Y on Ge's site in α-quartz GeO2 (space group P3121) (charge 0, spin 1/2, about C1 symmetry, nucleus: Ge with 4 O at 1.70 to 1.77 Å, 4.03 Å from the atom with the most spin) was studied in DD-PBE0 on HSE06 geometries (remark: a lower, rearranged state exists), where its C$_Q$(⁷³Ge) equals 33.6 MHz and its spin-up minus spin-down electron count in the atom's Voronoi cell equals 0.000 electrons.